Simulation summary

S_{As} in ZnSiAsBi (R3m, no. 160) (on 1 of 7 sublattice sites) was studied in PET-MAD-S 1.6 (machine-learned potential), where its substitutional energy equals -0.4 eV. Within PBE+D3(BJ), a sheet of Sb2SeTe2 (R3m) (2 layers) (remark: doubtful) is found to have an electron affinity (EA) of 4.1 eV. The (100) face of Ti2SeS (Imm2, no. 44) (8.4 Å thick film) was studied in PBE, where its N(E) within ~0.2 eV of EF equals 0.822 states/eV per atom. The (11-20) surface of AgAl (R-3m) (5.8 Å film) was studied in PBEsol, where its average nearest-neighbor distance equals 2.634 Å, its separation of the film's two opposite outermost atomic planes equals 4.216 Å and its closest atom–atom distance equals 2.619 Å. Within PBE, a neutral S vacancy (site 2 of 3) in a sheet of ZrSSe (24-atom cell) is found to have a vertical distance between the top and bottom atoms of 3.356 Å, an average outward displacement of the defect's nearest neighbors of 0.400 Å and a largest host-atom relaxation distance of 0.415 Å. Within PBEsol, the (110) face of europium(II) oxide (Fm-3m, no. 225) (3.5 Å thick film) is found to have a maximum local spin moment of 6.379 Bohr magnetons. The (11-20) face of In3P2Sb (P3m1, no. 156) (8.6 Å thick film) was studied in PET-MAD-S 1.6 (machine-learned potential), where its surface energy per unit area equals 0.5 J m-2. Co2GeSi (P21, no. 4) was studied in PET-OMat-S (machine-learned potential), where its ΔHf equals -0.4 eV per atom. Al substituting for Si in Sn3GeSi2N8 (C2) (1 in 4) was studied in PBE (remark: doubtful), where its calculated largest energy gap near the Fermi level equals 0.843 eV. CdV2Sc2Mg (Cmmm, no. 65) was studied in PBEsol, where its lattice constant a equals 3.791 Å, its lattice parameter b equals 13.98 Å, its lattice parameter c equals 4.208 Å, its density ρ equals 4.891 g cm⁻³, its average nearest-neighbor distance equals 2.741 Å and its closest atom–atom distance equals 2.546 Å. The (001) face of Mo2WSi6 (C222, no. 21) (13.2 Å thick film) was studied in r²SCAN+rVV10+SOC, where its vacuum work function equals 4.2 eV. Within PBEsol, Ga_{Cd} in Al5Cd2 (I4/mmm, no. 139) (on 1 of 10 sublattice sites) is found to have a lattice constant a of 2.919 Å, a lattice parameter c of 29.23 Å, an average distance from the impurity site to the 12 nearest atoms of 2.948 Å and a relative change in volume per atom of -0.783 %. Within HSE06@PBE, an atomically thin sheet of yttrium(III) chloride (C2/m, no. 12) (thickness 1 layer) is found to have an ionization energy of 9.4 eV. Neutral In_{Sn} in SnCdIn2O4 (Pmm2, no. 25) (32-atom simulation cell, with respect to the elemental phases) was studied in PBEsol, where its formation energy equals 0.1 eV. The (11-20) face of Al2Ga3As5 (R3m, no. 160) (8.1 Å thick film) was studied in PBE, where its calculated minimum vertical band gap equals 1.378 eV. Experimentally, Al0.40Ga0.60As (alloy, F-43m) has a band gap of 1.92 eV (film, 296 K, band-edge photoluminescence peak energy, composition by AES). The (110) face of rock-salt lanthanum monotelluride (Fm-3m, no. 225) (13.6 Å thick film) was studied in LDA, where its vacuum work function equals 3.1 eV. The (001) face of epsilon-iron monosilicide (4.4 Å thick film) was studied in rev-vdW-DF2 (remark: doubtful: it includes the strain energy of another functional's geometry), where its surface energy per unit area equals 2.7 J m-2. The (010) surface of Ca2AgGa (Amm2) (6.1 Å film) was studied in PBE, where its vacuum work function equals 2.4 eV. Within SevenNet-0 (machine-learned potential), neutral V_{N} in Hf3TiC3N (R3m, no. 160) (32-atom simulation cell, with respect to the elemental phases) is found to have a formation energy of 3.4 eV. Within PBE, Sb_{Ti} in SnTiO4 (F-43m, no. 216) (on 1 of 4 sublattice sites) is found to have a total magnetic moment per cell of 1 Bohr magnetons and a maximum local spin moment of 0.395 Bohr magnetons. Within HSE06@PBE, neutral Hf_{Ge} in scheelite hafnium germanate (24-atom supercell) is found to have a calculated largest energy gap near the Fermi level of 6.139 eV and a calculated highest occupied to lowest unoccupied eigenvalue gap of 6.139 eV. Within PET-OMat-S (machine-learned potential), the (010) face of NbTaC2 (C2/m, no. 12) (7.9 Å thick film) is found to have a surface energy per unit area of 2.9 J m-2. Within PBEsol, the (11-20) face of CrNaSe2 (R-3m, no. 166) (7.4 Å thick film) is found to have an average nearest-neighbor distance of 2.547 Å, a separation of the film's two opposite outermost atomic planes of 5.793 Å and a closest atom–atom distance of 2.393 Å. Within optB88-vdW, B5N3As2 (R3m, no. 160) (remark: doubtful: it includes the strain energy of another functional's geometry) is found to have a ΔHf of -0.1 eV per atom. Neutral V_{As} (site 5 of 5) in Ga6As5Sb (P1, no. 1) (24-atom simulation cell, with respect to the elemental phases) was studied in r²SCAN, where its formation energy equals 3.3 eV. Within PET-OMat-S+D3(BJ) (machine-learned potential), In4AsSbP2 (Amm2, no. 38) is found to have a ΔHf of -0.1 eV per atom. InGa3Al2P6 (P1) was studied in PBE, where its density ρ equals 3.593 g cm⁻³, its average nearest-neighbor distance equals 2.394 Å, its lattice constant a equals 6.830 Å, its lattice parameter b equals 6.832 Å, its lattice parameter c equals 6.834 Å and its average distance between Ga and its 4 nearest neighbours equals 2.396 Å. A (10-10)-cut slab of MoTaN2 (around 7 Å in thickness) was studied in LDA (VWN), where its N(E) within ~0.2 eV of EF equals 0.447 states/eV per atom. Cl substituting for C (next to 6 Hf) in Hf3TaC4 (R-3m) (1 in 16) was studied in PBE, where its N(E) within ~0.4 eV of EF equals 0.242 states/eV per atom. Within PBEsol, Al4PAs2Sb (Pmm2) is found to have a lattice constant a of 4.065 Å, a lattice parameter b of 8.149 Å and a lattice parameter c of 5.723 Å. Within HSE06@PBE, neutral V_{F} (site 4 of 4) in beta-aluminum trifluoride (24-atom supercell) is found to have a calculated largest energy gap near the Fermi level of 5.911 eV, a calculated highest occupied to lowest unoccupied eigenvalue gap of 2.225 eV, a total magnetic moment per cell of 1 Bohr magnetons and a maximum local spin moment of 0.100 Bohr magnetons. As measured, undoped AlF3 (R-3c) has a band gap of 11.0 eV (approximate value). Within PBE, the (111) surface of L12 Ni3Pd (Pm-3m) (4.2 Å film) is found to have a net magnetization of 0.6 μ_B/atom.